First-principles data

formula, symmetry, method, remark, heat of formation [eV atom⁻¹]
AlNbPd, No. 194, SevenNet-0 (machine-learned potential), -, -0.55
CoGaLa2, No. 160, DFT-LDA, -, -0.27
CWZr, No. 189, LAK, doubtful: it includes the strain energy of another functional's geometry, 0.20
N2TaY, No. 194, PET-OMat-S (machine-learned potential), -, -1.52
KMgRhH6, F-43m, r2SCAN+SOC, -, -0.28
Pt3STe3Se2, R3, DFT-LDA, doubtful: it includes the strain energy of another functional's geometry, -0.37
Y3AlO, Pm-3m, MS2, -, -1.46
HgZnSn2Bi4, I-4, r2SCAN meta-GGA, -, 0.09
In2Ga2AlN5, I-4m2, DFT (PBEsol), -, -0.47
CoNb3, No. 225, MACE-MPA-0 (machine-learned potential), -, 0.01
Rh4Ni, I4/m, DFT (PBEsol), -, 0.03
Ba2Ca2GaSn, No. 2, PET-OMAD-S (machine-learned potential), -, -0.39
ordered Sr0.5Ca0.5Ag, No. 38, DFT-LDA, -, -0.31
BiCa2NbO6, No. 12, MACE-MPA-0 (machine-learned potential), -, -2.57
PdS3Si, No. 12, rVV10, -, -0.62
NiInCu2, I-4m2, r2SCAN meta-GGA, -, -0.02
Cs4KH5, R-3m, r2SCAN meta-GGA, -, -0.26
AgSe2Y, No. 113, r2SCAN+D3(BJ)-ATM, -, -1.45
Co3Fe5, No. 155, PET-OMat-S (machine-learned potential), -, 0.05
Bi2Cu2O2SSe, No. 99, DFT-LDA, -, -0.80
ordered Sn0.1Ge0.3Si0.6, No. 44, PET-OMAD-S (machine-learned potential), -, 0.04
Cs2SnTe4Zn, No. 121, r2SCAN meta-GGA, -, -0.80
AgCd2AlSe4, I-42m, PET-MAD-S 1.6 (machine-learned potential), -, -0.76
H2HfTe, No. 166, optB88-vdW, -, -0.55